DFT results

1. α-quartz SiO2 [P3221], interstitial Ag, charge 0, spin 1/2, about C2 symmetry, nucleus: O with 2 Si at 1.61 Å, 3.38 Å from the atom with the most spin, mean of 2 alike: hybrid DFT (HSE06) (remark: this charge is never the stable one) smallest-magnitude principal value of the ¹⁷O hyperfine tensor -8.09 MHz, ¹⁷O A-tensor eigenvalue of intermediate magnitude -8.15 MHz, ¹⁷O A-tensor eigenvalue of largest magnitude -10.7 MHz, core spin-polarisation contribution to A<sub>iso</sub>(¹⁷O) 0.36 MHz